Simulation summary

Task: estimate the LAK on r2SCAN geometries result for an In atom (neighbours O at 2.06, 2.10 and 2.26 Å; nearest metal Zn at 2.76 Å; 2.35 Å from the defect) with the most spin in its sphere at an O vacancy holding one H (charge 0; as H on metal; the missing O was bonded to 2 In and 1 Zn; nearest metals Zn at 1.7 Å, In at 2.3 Å, In at 2.4 Å, Ga at 3.2 Å and Ga at 3.7 Å) in low-density a-InGaZnO4 (ρ = 4.75 g/cm³) (remark: a learned potential made the glass; this form is never the stable one in HSE06).
Answer: s-projected atomic spin population (PAW sphere) 0.154 electrons, n_p↑ − n_p↓ within the atomic PAW sphere 0.073 electrons and n_d↑ − n_d↓ in the atom's PAW sphere 0.004 electrons

Q: What does LAK on r2SCAN geometries give for an H atom (neighbours In at 1.86 Å (which has 4 O); nearest O at 2.43 and 2.69 Å) with the most spin in its sphere at interstitial H (charge 0; as H on metal; nearest metals In at 1.9 Å, Ga at 2.5 Å, In at 3.0 Å, Zn at 3.2 Å and In at 3.3 Å) in amorphous In-Ga-Zn oxide (In:Ga:Zn = 2:1:1) (remark: a learned potential made the glass; the structure isn't a minimum in HSE06; this form is never the stable one in HSE06)?
A: The s-projected atomic spin population (PAW sphere) is 0.166 electrons.